Simulation summary

PET-OMat-S (machine-learned potential) run on Ru5NbSi4 (space group P4/mmm, No. 123) finished: elastic tensor component C44 = 62.90 GPa, polycrystalline Poisson's ratio ν (Hill average) = 0.335, longitudinal acoustic velocity (polycrystalline average) = 6.305 km/s, transverse wave speed c_T in a polycrystalline solid = 3.138 km/s, elastic Debye temperature θ_D = 442.5 K
DFT-r2SCAN run on ScZn2 (space group P6/mmm), -2% biaxial strain in the (0001) plane finished: mean atomic volume = 16.7 Å³/atom
Stillinger-Weber (force field) run on Zn4CdS2Te3 (space group R3m, No. 160), +1.6% biaxial strain in the (10-10) plane, other dimensions held finished: minimum optical phonon frequency ω_min at the Γ point (imaginary modes negative) = 38.86 1/cm
PET-MAD-S 1.6 (machine-learned potential) run on In6P3As2Sb (space group P-4m2) (remark: without LO-TO splitting) finished: highest phonon wavenumber at q = 0 (without LO–TO splitting) = 314 1/cm
PET-MAD-S 1.6+D3(BJ) (machine-learned potential) run on BiScSb2Se2Te4 (space group Pm, No. 6), +1.5% biaxial strain in the (010) plane (remark: without LO-TO splitting) finished: highest phonon wavenumber at q = 0 (without LO–TO splitting) = 227 1/cm
SOGGA run on TiMgF6 (space group Fm-3m, No. 225) (remark: doubtful) finished: CBM effective mass = 5.64 mₑ
DFT-r2SCAN run on LaSF (space group R-3m) finished: formation energy from the elements = -3.37 eV atom⁻¹
DFT-PBEsol run on Cu3In2GaTe6 (space group Cm) finished: bulk elastic modulus = 51 GPa
DFT-HSE06 run on GaRhFeZr (space group F-43m, No. 216), at 9 GPa finished: calculated energy band gap = 0.87 eV
RPA@r2SCAN run on CuZnO2 (space group P4/mmm, No. 123) finished: mixing enthalpy with respect to Fm-3m ZnO and Fm-3m CuO = 13.71 meV per atom
DFT-PBEsol run on AgCuMgSnTe4 (space group I-4), -1% uniaxial strain along [001] finished: mean atomic volume = 30.9 Å³/atom
r2SCAN+SOC run on TaNb6Zn (space group Pm-3) finished: mean atomic volume = 17.8 Å³/atom
BEEF-vdW run on LaSn2Ge2 (space group P-3m1) finished: DOS near E_F (about ±0.2 eV) = 0.644 states/eV per atom
DFT-HSE06 run on Hg5S4Se (space group I4/mmm, No. 139) finished: formation energy from the elements = -0.03 eV atom⁻¹
DFT-r2SCAN run on α-V2O5 (space group Pmmn), +2.25% shear strain between [010] and [100] finished: static dielectric constant ε_0 = 16.6; vs measured: unstrained V2O5 (Pmmn): static permittivity = 14
N12 run on PtPdK4S4 (space group Cm, No. 8) finished: formation energy from the elements = -0.81 eV atom⁻¹
vdW-DF run on B1 YN, +1.5% biaxial strain in the (001) plane, other dimensions held finished: strain energy = 7.511 meV per atom, direction-averaged in-plane stress σ_ip (positive for tension) = 5.115 GPa
PET-MAD-S 1.6 (machine-learned potential) run on ZnW2O4 (space group Fd-3m, No. 227), -1.5% biaxial strain in the (111) plane finished: minimum optical phonon frequency ω_min at the Γ point (imaginary modes negative) = -493.9 1/cm
DFT-HSE06 run on LiHS (space group Ama2, No. 40), on the lattice of LiHSe (remark: without LO-TO splitting) finished: highest phonon wavenumber at q = 0 (without LO–TO splitting) = 2685 1/cm
AM05 run on LiZn2AlO4 (space group I-42m) finished: hole conductivity effective mass (directional harmonic mean) = 0.995 mₑ
SevenNet-l3i5 (machine-learned potential) run on Cu10NiCo (space group C2/m, No. 12) finished: mean atomic volume = 11.6 Å³/atom
DFT-r2SCAN run on AlBNP (space group Pmm2, No. 25) (remark: without LO-TO splitting) finished: highest phonon wavenumber at q = 0 (without LO–TO splitting) = 799 1/cm
DFT-r2SCAN run on Mn4Pd3Pt (space group I4/mmm, No. 139), -1.2% uniaxial strain along [100] finished: DOS near E_F (about ±0.4 eV) = 0.336 states/eV per atom, maximum zone-centre phonon frequency ω_max of the modelled cell = 235.7 1/cm, largest local spin magnetic moment μ_spin = 4.199 μB, strain energy = 0.962 meV per atom, axial stress under uniaxial loading (tensile positive) = -1.641 GPa
DFT-PBEsol run on LiNa3K2Cs2Te4 (space group Fmm2, No. 42) finished: mean high-frequency relative permittivity = 4.486, zero-frequency electronic refractive index (directional average) = 2.118